Ge, Te_Ge; r2SCAN; distance from the Te atom to its nearest neighbour, Ge (charge +1): 2.69 Å; displacement of the Te atom from the lattice site (charge +1): 0.03 Å; distance from the Te atom to its nearest neighbour, Ge (charge 0): 2.68 Å; displacement of the Te atom from the lattice site (charge 0): 0.37 Å